First-principles data

r2SCAN+D3(BJ) gives a Sb-on-S substitution in orthorhombic MoSTe [Pnma, No. 62] (1 out of 8) an a of 13.95 Å, a length of lattice vector b of 3.361 Å, a unit-cell edge length c of 5.745 Å, an average distance from the impurity site to the 3 nearest atoms of 2.768 Å and a relative change in volume per atom of 1.219 %.
Experimentally, ZnS (F-43m) has a = 5.41 Å (cubic, 300 K) and a density of 4.08 g/cm³ (cubic). PBEsol predicts that zinc-blende ZnS [F-43m] has an a of 5.358 Å, a crystal density of 4.208 g/cm3, an average nearest-neighbour interatomic distance of 2.320 Å and an avg. distance from S to its 4 NNs of 2.320 Å.
PBEsol predicts that a Fe-on-Mo substitution (next to 1 Mo, 3 Ta and 4 W) in trigonal Ta-W-Mo compound Ta2W3Mo4 [P-3m1, No. 164] (1 out of 16) has an a of 4.454 Å, a unit-cell edge length c of 8.253 Å, an average distance from the impurity site to the 8 nearest atoms of 2.706 Å and a relative change in volume per atom of -0.689 %.
r2SCAN+rVV10 predicts that a Si-on-S substitution in orthorhombic GeS [Pnma, No. 62] (with 6.25% silicon) has an a of 10.50 Å, a length of lattice vector b of 3.619 Å, a unit-cell edge length c of 4.435 Å, an average distance from the impurity site to the 3 nearest atoms of 2.518 Å and a relative change in volume per atom of -0.593 %.
r2SCAN predicts that Pb substituting for Tl in Tl2PdHgCl6 [C2/m] (1 in 6) has an a of 11.50 Å, a length of lattice vector b of 6.920 Å, a unit-cell edge length c of 8.048 Å, an average distance from the impurity site to the 9 nearest atoms of 3.231 Å and a relative change in volume per atom of -1.007 %.
r2SCAN predicts that a P-on-Se substitution (next to 2 Sc and 1 Ti) in rhombohedral Sc3In3TiSe8 (scandium indium titanium selenide) [R-3m, No. 166] (with 3.12% phosphorus) has an a of 7.696 Å, a unit-cell edge length c of 22.57 Å, an average distance from the impurity site to the 3 nearest atoms of 2.590 Å and a relative change in volume per atom of -0.740 %.
r2SCAN gives a F-on-N substitution in tetragonal ZrWN (zirconium tungsten nitride) [P4/nmm, No. 129] (1 out of 8) an a of 3.013 Å, a unit-cell edge length c of 9.678 Å, an average distance from the impurity site to the 6 nearest atoms of 2.429 Å and a relative change in volume per atom of 1.125 %.
r2SCAN gives IrRhCo2 [I-4m2] an a of 3.693 Å and a unit-cell edge length c of 7.385 Å.